HSE06 predicts that Sc₅SiS₅ in C2/m, No. 12 (remark: doubtful: it includes the strain energy of another functional's geometry) has a formation energy from the elements of -1.92 eV/atom.
r2SCAN gives B₅PAs₂Sb₂ in Imm2, No. 44 a formation energy from the elements of 0.08 eV/atom.
PBEsol gives CoPd₂Ge₅Sb₃ in P1, No. 1 a formation energy from the elements of -0.09 eV/atom.
HSE06 predicts that the Ti-Pd-Sn compound Ti₂Pd₂Sn in R-3m, No. 166 (remark: doubtful: it includes the strain energy of another functional's geometry) has a formation energy from the elements of -0.71 eV/atom.
PBEsol+D3(BJ) gives the Sr-Mg-Zn-Ga compound SrMgZnGa₂ in I-4m2, No. 119 a formation energy from the elements of -0.37 eV/atom.
MACE-MPA-0 (machine-learned potential) gives the barium platinum arsenide BaPt₃As in Cmcm, No. 63 a formation energy from the elements of -0.64 eV/atom.
MACE-MPA-0 (machine-learned potential) gives the Ba-Au-Ag compound Ba₂Au₅Ag₅ in Pmmm, No. 47 a formation energy from the elements of -0.36 eV/atom.
PBEsol gives Cs₂Mg₂KTlTe₄ in Cm, No. 8 a formation energy from the elements of -0.86 eV/atom.
HSE06 predicts that Ga₆Al₂PNAs₆ in Amm2, No. 38 (remark: doubtful: it includes the strain energy of another functional's geometry) has a formation energy from the elements of -0.48 eV/atom.
HSE06 gives the zinc tantalum nitride Zn₂TaN₃ in Cmc2₁, No. 36 a formation energy from the elements of -0.58 eV/atom.
LDA predicts that the rubidium calcium zinc sulfide Rb₂CaZn₂S₄ in C2/m, No. 12 has a formation energy from the elements of -1.40 eV/atom.
r2SCAN gives Cu2ZrTeS2 in C2/m a formation energy from the elements of -0.87 eV/atom.
PBEsol predicts that the Sr-Bi compound Sr₂Bi₃ in Pnna, No. 52 has a formation energy from the elements of -0.74 eV/atom.
HSE06 gives the strontium zinc bismuth hydride SrZnBiH in P3m1, No. 156 a formation energy from the elements of -0.59 eV/atom.
LDA gives Sr2Na4SeS3 in Cm (remark: doubtful: it includes the strain energy of another functional's geometry) a formation energy from the elements of -1.56 eV/atom.
r2SCAN-L gives the La-Co-Ni compound La₆Co₂Ni in P-31m, No. 162 (remark: doubtful: it includes the strain energy of another functional's geometry) a formation energy from the elements of -0.07 eV/atom.
HSE06 predicts that the Ti-Ta compound TiTa in Cmmm, No. 65 (remark: doubtful: it includes the strain energy of another functional's geometry) has a formation energy from the elements of 0.12 eV/atom.
PET-MAD-S 1.6+D3(BJ) (machine-learned potential) gives ordered Sn₀.₅Ge₀.₅Te₂ in I-4, No. 82 a formation energy from the elements of -0.09 eV/atom.
AM05 predicts that the niobium nitride Nb₄N₅ in I4/m, No. 87 (remark: doubtful: it includes the strain energy of another functional's geometry) has a formation energy from the elements of -1.37 eV/atom.
LDA gives the tin zinc oxide Sn₃ZnO₄ in Amm2, No. 38 (remark: doubtful: it includes the strain energy of another functional's geometry) a formation energy from the elements of -1.32 eV/atom.
SevenNet-l3i5 (machine-learned potential) predicts that the barium lead aluminum oxide BaPbAl₄O₈ in Pm, No. 6 has a formation energy from the elements of -2.78 eV/atom.
rVV10 predicts that ZrPtSe4 in C2/m has a formation energy from the elements of -0.79 eV/atom.
LDA predicts that Ta₄GaTe₂Se₂S₄ in Imm2, No. 44 has a formation energy from the elements of -0.89 eV/atom.
r2SCAN+rVV10 predicts that the beryllium zinc selenide BeZn₃Se₄ in R3m, No. 160 has a formation energy from the elements of -0.83 eV/atom.
SevenNet-l3i5 (machine-learned potential) predicts that BaCuBSe3 in C2/m has a formation energy from the elements of -0.77 eV/atom.
r2SCAN+D3(BJ) gives Zr2TiN2 in C2/m a formation energy from the elements of -1.70 eV/atom.
PET-MAD-S 1.6+D3(BJ) (machine-learned potential) predicts that the indium aluminum gallium nitride InAlGaN₃ in Pmn2₁, No. 31 has a formation energy from the elements of -0.81 eV/atom.
MS-B86bl predicts that Ta3Si2 in P4/mbm has a formation energy from the elements of -0.51 eV/atom.
r2SCAN+rVV10 predicts that the cobalt aluminum chloride CoAlCl₆ in C2, No. 5 has a formation energy from the elements of -1.41 eV/atom.
vdW-DF3-opt2 predicts that the strontium gold nitride Sr₂AuN in R3m, No. 160 (remark: doubtful: it includes the strain energy of another functional's geometry) has a formation energy from the elements of -0.77 eV/atom.
PBEsol predicts that the Mg-In-Sn compound Mg₄In₄Sn in I4/mmm, No. 139 has a formation energy from the elements of -0.09 eV/atom.
LDA gives the rubidium scandium telluride RbSc₅Te₈ in C2/m, No. 12 (remark: doubtful: it includes the strain energy of another functional's geometry) a formation energy from the elements of -1.28 eV/atom.